First-principles data

When Bi₄Rb₃Tl₇ [C2/m] is calculated with r2SCAN+rVV10, the net magnetic moment μ is 0.00 μ_B/atom.
We ran r2SCAN on B₂RuY [Pnma] and found that its net magnetic moment μ is 0.00 μ_B/atom.
When AcAl₈Fe₄ [I4/mmm] is calculated with r2SCAN, the net magnetic moment μ is 0.00 μ_B/atom.
We ran r2SCANh on BaC₂O₆Zn [R3̄] and found that its net magnetic moment μ is 0.00 μ_B/atom.
We ran r2SCAN+U on La₅O₁₂V₂ [C2] (remark: the magnetic order is undecided) and found that its net magnetic moment μ is 0.05 μ_B/atom.
When Mn3SiC [Cmcm] is calculated with r2SCAN, the net magnetic moment μ is 1.47 μ_B/atom.
When PrAuTe2 [Pbcm] is calculated with r2SCAN+rVV10 (remark: 4f moments left out), the net magnetic moment μ is 0.00 μ_B/atom.
When GaTa [Pnma] is calculated with r2SCAN, the net magnetic moment μ is 0.00 μ_B/atom.
We ran r2SCAN+rVV10 on AlF₄Rb [P6̄2m] and found that its net magnetic moment μ is 0.00 μ_B/atom.
When Aurivillius-phase Bi₂O₉SrTa₂ [Cmc2₁] is calculated with HSE06, the net magnetic moment μ is 0.00 μ_B/atom.
We ran r2SCAN on O₁₂Ti₆V [R3̄] and found that its net magnetic moment μ is 0.26 μ_B/atom.
When Cu₄MnTe₄ [I4̄2m] is calculated with r2SCAN+U, the net magnetic moment μ is 0.45 μ_B/atom.